At the a mean-field microkinetic model on optB88-vdW//rev-vdW-DF2 (worse than guessing on published processes) level, thermal atomic layer deposition of Ir on Ir(111) using IrH(CO)4, NH3 and H2, pulsed in that order (doses: 10 Pa for 2 s then 100 Pa for 10 s then 100 Pa for 10 s, with 5 s purges) (remark: this model missed its lab check; the model has no sink for the precursor's carbon, so any that stays limits growth; unlimited, CVD-like growth from an endless supply of gas) shows a net Ir growth per cycle (400 °C) of 120000 atoms/nm².